Simulation summary

## CrAu2 (Pnma)
MACE-MPA-0 (machine-learned potential) results
remark: not the ground state
frequency of the lowest Γ-point optical mode (negative values denote imaginary frequencies): 46.52 cm⁻¹

## ilmenite NiTiO3 (R-3), -1% uniaxial strain along [0001]
hybrid DFT (HSE06) results
mean ε_trans: 0.226 %

## RuCu3Al (I4mm), on the lattice of CoCu3Al
PBEsol+SOC results
DOS near E_F (about ±0.2 eV): 0.669 states/eV per atom

## monoclinic Zn3Sb2 (#12)
DFT (r2SCAN) results
heat of formation: 0.0 eV atom⁻¹
lab value: Zn3Sb2 (phase not stated): formation enthalpy -0.0632 eV/atom (298 K)

## rhombohedral Bi2CaHg2Na2 (#166)
r²SCAN+SOC results
heat of formation: -0.4 eV atom⁻¹

## tetragonal Al2AgLiSe4 (#82)
MACE-MPA-0 (machine-learned potential) results
elastic tensor component C44: 24.90 GPa
Poisson's ratio (Hill): 0.320
isotropic aggregate V_P: 3.958 km s⁻¹
isotropic aggregate V_S: 2.039 km s⁻¹
Debye temperature (elastic): 233.7 K

## CaMgSc8Cd2Zn4 (P2/m)
DFT (PBEsol) results
heat of formation: -0.2 eV atom⁻¹

## triclinic InSeCl7 (#1), at 4 GPa
HSE06+D3 results
computed minimum direct band gap: 4.179 eV

## orthorhombic Ga3Sc5N8 (#21)
DFT (LDA) results
remark: doubtful
conduction-band effective mass: 0.39 m0

## trigonal Bi2Ga2Te5 (#164)
optB88-vdW results
DOS near E_F (about ±0.2 eV): 0.366 states/eV per atom

## orthorhombic Bi2TeO6 (#64), at 3 GPa
DD-r²SCANH results
computed electronic band gap: 3.3 eV

## rhombohedral GaB4P5 (#160), -0.5% biaxial strain in the (0001) plane
DFT (PBEsol) results
atomic volume: 13 Å³/atom